{"compound": "LaCu₇O₁₂", "space_group": "Im3̄, #204", "method": "DFT-r2SCAN", "electron DOS mass m_de [m0]": 9.0, "electron effective density of states (Nc) at room temperature [cm⁻³]": 6.8e+20, "energy separation to the next conduction band of the same spin [eV]": 0.00, "effective hole mass [m0]": 1.2, "density of states effective mass of holes [m0]": 2.8, "valence band effective density of states N_v at room temperature [cm⁻³]": 1.2e+20}
{"compound": "SrSiF₆", "space_group": "Fm3̄m, #225", "method": "DFT-r2SCAN", "electron DOS mass m_de [m0]": 0.63, "electron effective density of states (Nc) at room temperature [cm⁻³]": 1.3e+19, "energy separation to the next conduction band [eV]": 2.36, "effective hole mass [m0]": 9.4, "density of states effective mass of holes [m0]": 29, "valence band effective density of states N_v at room temperature [cm⁻³]": 4e+21}
{"compound": "ZnBeS2", "space_group": "P3m1", "method": "DFT-r2SCAN", "electron DOS mass m_de [m0]": 1.9, "electron effective density of states (Nc) at room temperature [cm⁻³]": 6.5e+19, "energy separation to the next conduction band [eV]": 0.78, "effective hole mass [m0]": 1.0, "density of states effective mass of holes [m0]": 1.8, "valence band effective density of states N_v at room temperature [cm⁻³]": 5.8e+19}
{"compound": "MgTi₄O₈", "space_group": "P1, #1", "method": "r2SCAN+U", "electron DOS mass m_de [m0]": 6.3, "electron effective density of states (Nc) at room temperature [cm⁻³]": 4e+20, "energy separation to the next conduction band of the same spin [eV]": 0.05, "separation between the spin-up and spin-down conduction band minima [eV]": 0.06, "effective hole mass [m0]": 4.7, "density of states effective mass of holes [m0]": 6.1}
{"compound": "C20H15BrO3S", "space_group": "P21", "method": "r2SCAN+rVV10", "electron DOS mass m_de [m0]": 21, "electron effective density of states (Nc) at room temperature [cm⁻³]": 2.5e+21, "energy separation to the next conduction band [eV]": 0.00, "effective hole mass [m0]": 11, "density of states effective mass of holes [m0]": 7.6, "valence band effective density of states N_v at room temperature [cm⁻³]": 5.3e+20}
{"compound": "Sr₃AsBrCl₂", "space_group": "P4/mmm, #123", "method": "r2SCAN+rVV10", "electron DOS mass m_de [m0]": 0.57, "electron effective density of states (Nc) at room temperature [cm⁻³]": 1.1e+19, "energy separation to the next conduction band [eV]": 0.04, "effective hole mass [m0]": 0.50, "density of states effective mass of holes [m0]": 0.66, "valence band effective density of states N_v at room temperature [cm⁻³]": 1.3e+19}
{"compound": "Sr₅Au₂O₈", "space_group": "I4/mmm, #139", "method": "DFT-r2SCAN", "electron DOS mass m_de [m0]": 0.73, "electron effective density of states (Nc) at room temperature [cm⁻³]": 1.6e+19, "energy separation to the next conduction band [eV]": 1.20, "effective hole mass [m0]": 1.7, "density of states effective mass of holes [m0]": 1.8, "valence band effective density of states N_v at room temperature [cm⁻³]": 5.9e+19}
{"compound": "BaLaGaS₄", "space_group": "P2₁/m, #11", "method": "r2SCAN+rVV10", "electron DOS mass m_de [m0]": 0.70, "electron effective density of states (Nc) at room temperature [cm⁻³]": 1.5e+19, "energy separation to the next conduction band [eV]": 0.98, "effective hole mass [m0]": 0.69, "density of states effective mass of holes [m0]": 1.4, "valence band effective density of states N_v at room temperature [cm⁻³]": 4.2e+19}
{"compound": "CaPtIrO6", "space_group": "P-31c", "method": "DFT-r2SCAN", "electron DOS mass m_de [m0]": 6.4, "electron effective density of states (Nc) at room temperature [cm⁻³]": 4.1e+20, "energy separation to the next conduction band of the same spin [eV]": 0.16, "effective hole mass [m0]": 3.3, "density of states effective mass of holes [m0]": 6.7, "valence band effective density of states N_v at room temperature [cm⁻³]": 4.3e+20}
{"compound": "La₂Th₅O₁₃", "space_group": "R3m, #160", "method": "DFT-r2SCAN", "electron DOS mass m_de [m0]": 1.1, "electron effective density of states (Nc) at room temperature [cm⁻³]": 2.8e+19, "energy separation to the next conduction band [eV]": 1.92, "effective hole mass [m0]": 4.0, "density of states effective mass of holes [m0]": 8.1, "valence band effective density of states N_v at room temperature [cm⁻³]": 5.7e+20}
{"compound": "Y₂Ti₂O₅S₂", "space_group": "I4/mmm, #139", "method": "DFT-r2SCAN", "electron DOS mass m_de [m0]": 2.1, "electron effective density of states (Nc) at room temperature [cm⁻³]": 7.7e+19, "energy separation to the next conduction band [eV]": 0.02, "effective hole mass [m0]": 0.84, "density of states effective mass of holes [m0]": 2.6, "valence band effective density of states N_v at room temperature [cm⁻³]": 1e+20}
{"compound": "NaMnBO₃", "space_group": "C2/c, #15", "method": "r2SCAN+U", "electron DOS mass m_de [m0]": 0.50, "electron effective density of states (Nc) at room temperature [cm⁻³]": 9e+18, "energy separation to the next conduction band of the same spin [eV]": 1.38, "effective hole mass [m0]": 8.0, "density of states effective mass of holes [m0]": 7.4, "valence band effective density of states N_v at room temperature [cm⁻³]": 5e+20}
{"compound": "C18H20Li2O12", "space_group": "P-1", "method": "r2SCAN+rVV10", "electron DOS mass m_de [m0]": 17, "electron effective density of states (Nc) at room temperature [cm⁻³]": 1.8e+21, "energy separation to the next conduction band [eV]": 1.01, "effective hole mass [m0]": 1.6, "density of states effective mass of holes [m0]": 2.8, "valence band effective density of states N_v at room temperature [cm⁻³]": 1.2e+20}
{"compound": "CdS", "space_group": "P4₂/mnm, #136", "method": "r2SCAN+rVV10", "electron DOS mass m_de [m0]": 0.17, "electron effective density of states (Nc) at room temperature [cm⁻³]": 1.8e+18, "energy separation to the next conduction band [eV]": 1.79, "effective hole mass [m0]": 1.4, "density of states effective mass of holes [m0]": 2.6, "valence band effective density of states N_v at room temperature [cm⁻³]": 1.1e+20, "experimental value": "CdS (phase not stated): hole mass 0.8 m_e (weighted average)"}
{"compound": "RbNa₂BO₃", "space_group": "Pmmn, #59", "method": "DFT-r2SCAN", "electron DOS mass m_de [m0]": 0.47, "electron effective density of states (Nc) at room temperature [cm⁻³]": 8.1e+18, "energy separation to the next conduction band [eV]": 2.59, "effective hole mass [m0]": 2.8, "density of states effective mass of holes [m0]": 3.5, "valence band effective density of states N_v at room temperature [cm⁻³]": 1.6e+20}
{"compound": "CaBiCoO₅", "space_group": "P2₁/c, #14", "method": "r2SCAN+U", "electron DOS mass m_de [m0]": 1.2, "electron effective density of states (Nc) at room temperature [cm⁻³]": 3.2e+19, "energy separation to the next conduction band of the same spin [eV]": 0.16, "effective hole mass [m0]": 13, "density of states effective mass of holes [m0]": 11, "valence band effective density of states N_v at room temperature [cm⁻³]": 9.3e+20}